{"compound": "K2ZnF4", "space_group": "I4/mmm", "method": "GGA-PBEsol", "ΔEf [eV atom⁻¹]": -2.62}
{"compound": "BAl3N3P", "space_group": "Amm2", "method": "HSE06 hybrid DFT", "ΔEf [eV atom⁻¹]": -0.97}
{"compound": "CsCuC2", "space_group": "P4/mmm", "method": "r2SCAN meta-GGA", "ΔEf [eV atom⁻¹]": 0.17}
{"compound": "Mo2PdTe3Se3", "space_group": "R3", "method": "revTPSS", "remark": "doubtful: it includes the strain energy of another functional's geometry", "ΔEf [eV atom⁻¹]": -0.13}
{"compound": "Zr2LiAu", "space_group": "P4/mmm", "method": "GGA-PBEsol", "ΔEf [eV atom⁻¹]": -0.22}
{"compound": "K2Li2HfTe4", "space_group": "C222", "method": "GGA-PBEsol", "ΔEf [eV atom⁻¹]": -0.95}
{"compound": "Tl3TaTe4", "space_group": "I-43m", "method": "HSE06 hybrid DFT", "ΔEf [eV atom⁻¹]": -0.38}
{"compound": "BaSrSc2Se6", "space_group": "Cm", "method": "optB88-vdW", "remark": "doubtful: it includes the strain energy of another functional's geometry", "ΔEf [eV atom⁻¹]": -1.79}
{"compound": "Sn3Ge4S3Se4", "space_group": "R3m", "method": "BLYP", "remark": "doubtful: it relaxed to a cell whose proportions differ from the given one's by over 8%", "ΔEf [eV atom⁻¹]": -0.39}
{"compound": "YLu3B4", "space_group": "Cm", "method": "r2SCAN meta-GGA", "ΔEf [eV atom⁻¹]": -0.48}
{"compound": "Ga2TeSe", "space_group": "R3m", "method": "r2SCAN+D3(BJ)", "ΔEf [eV atom⁻¹]": -0.52}
{"compound": "Ga3AlAs2N2", "space_group": "Cmm2", "method": "HSE06 hybrid DFT", "remark": "doubtful: it includes the strain energy of another functional's geometry", "ΔEf [eV atom⁻¹]": -0.31}
{"compound": "W2V2Si3Ge", "space_group": "Pm", "method": "PET-OMAD-S (machine-learned potential)", "ΔEf [eV atom⁻¹]": -0.18}
{"compound": "ZnP2Te", "space_group": "R3m", "method": "rev-vdW-DF2", "ΔEf [eV atom⁻¹]": 0.05}
{"compound": "LaMn2Ge2N", "space_group": "Cmmm", "method": "HSE06 hybrid DFT", "ΔEf [eV atom⁻¹]": -0.51}
{"compound": "Ti3Cu", "space_group": "P4/mmm", "method": "PET-OMAD-S (machine-learned potential)", "ΔEf [eV atom⁻¹]": -0.06}
{"compound": "K3LaBr6", "space_group": "C2/m", "method": "rev-vdW-DF2", "ΔEf [eV atom⁻¹]": -2.14}
{"compound": "Si4Ge2SnC", "space_group": "Cm", "method": "DFT-LDA", "ΔEf [eV atom⁻¹]": 0.41}
{"compound": "Rh3Ga", "space_group": "Pm-3m", "method": "MS0", "ΔEf [eV atom⁻¹]": -0.29}
{"compound": "CuBSe2", "space_group": "C2/m", "method": "HSE06 hybrid DFT", "ΔEf [eV atom⁻¹]": -0.12}
{"compound": "Y3As2Bi", "space_group": "P-3m1", "method": "r2SCAN+D3(BJ)-ATM", "ΔEf [eV atom⁻¹]": -1.60}
{"compound": "In4Pb3GeTe4", "space_group": "Cm", "method": "PET-OMAD-S (machine-learned potential)", "remark": "doubtful: it includes the strain energy of another functional's geometry", "ΔEf [eV atom⁻¹]": -0.08}
{"compound": "CoAgSn2", "space_group": "P-3m1", "method": "r2SCAN meta-GGA", "ΔEf [eV atom⁻¹]": 0.11}
{"compound": "LuScCu2O2Te2", "space_group": "P4mm", "method": "r2SCAN meta-GGA", "ΔEf [eV atom⁻¹]": -1.89}
{"compound": "ZnPtO3", "space_group": "R3c", "method": "MACE-MPA-0 (machine-learned potential)", "ΔEf [eV atom⁻¹]": -0.95}
{"compound": "ScPtPdZn", "space_group": "I-4m2", "method": "HSE06 hybrid DFT", "remark": "doubtful: it includes the strain energy of another functional's geometry", "ΔEf [eV atom⁻¹]": -1.06}
{"compound": "CaPdSiN", "space_group": "P4/nmm", "method": "MS-PBEl", "ΔEf [eV atom⁻¹]": -0.93}
{"compound": "NbSnPtS6", "space_group": "P3m1", "method": "HSE06+D3(BJ)", "ΔEf [eV atom⁻¹]": -0.74}
{"compound": "CaNb2Ir2", "space_group": "I4/mmm", "method": "r2SCAN-L", "ΔEf [eV atom⁻¹]": -0.53}
{"compound": "Cd3HgZn3Se7", "space_group": "R3m", "method": "PET-MAD-S 1.6 (machine-learned potential)", "ΔEf [eV atom⁻¹]": -0.71}
{"compound": "ZrTiSi4", "space_group": "Amm2", "method": "PET-OMat-S (machine-learned potential)", "ΔEf [eV atom⁻¹]": -0.59}
{"compound": "Ga5AsSb4", "space_group": "I-4m2", "method": "PET-OMAD-S (machine-learned potential)", "ΔEf [eV atom⁻¹]": -0.15}